DFT results

Task: estimate the GGA-PBEsol result for ZrTaCu$_2$ in P4mm (at p = 4 GPa).
Answer: change in volume -2.300 %

Q: What does GGA-PBEsol give for PbZn$_4$Se$_5$ in I4/mmm (at p = 2 GPa)?
A: The change in volume is -2.689 %.

Q: What does PBE+D3(BJ) give for Hf$_2$S$_3$Se in P3m1 (at p = 2 GPa)?
A: The change in volume is -4.618 %.

Task: estimate the GGA-PBEsol result for CsRbSn$_2$Cl$_6$ in P4/mmm (at p = 3 GPa).
Answer: change in volume -9.029 %